According to hybrid DFT (HSE06), orthorhombic Mo1 Sn2 (No. 70) has an atomic volume of 20.5 Å³/atom. At the DFT (r2SCAN) level, rhombohedral As2 Ga4 N1 Sb1 (No. 160) shows an atomic volume of 21.3 Å³/atom. According to r2SCAN+D3(BJ), C2HgN2O2 (Cmce) (at 3 GPa) has an atomic volume of 13.1 Å³/atom. At the PET-OMat-S (machine-learned potential) level, orthorhombic Cu2 Fe3 Ni3 (No. 65) shows an atomic volume of 11.4 Å³/atom. According to PET-OMAD-S (machine-learned potential), orthorhombic As1 In7 P3 Sb3 (No. 44) has an atomic volume of 23.6 Å³/atom. According to PET-OMat-S (machine-learned potential), cubic Fe1 In1 Sc3 (No. 221) has an atomic volume of 22.4 Å³/atom. At the hybrid DFT (HSE06) level, cubic Pb1 Sn3 Te4 (No. 221) (at 6 gigapascals) shows an atomic volume of 29.3 Å³/atom. According to DFT (r2SCAN), rhombohedral Hf1 O3 Sr1 (No. 167) has an atomic volume of 13.7 Å³/atom. According to PBEsol+D3(BJ), monoclinic Al1 Te1 (No. 12) has an atomic volume of 28.7 Å³/atom. According to rMS-RPBEl, CrHfPt6 (P4/mmm) has an atomic volume of 15.2 Å³/atom. At the hybrid DFT (HSE06) level, cubic Pd12 Re1 (No. 204) shows an atomic volume of 15.4 Å³/atom. According to rev-vdW-DF2, tetragonal C1 Te2 (No. 136) (at 2 gigapascals) has an atomic volume of 29.5 Å³/atom.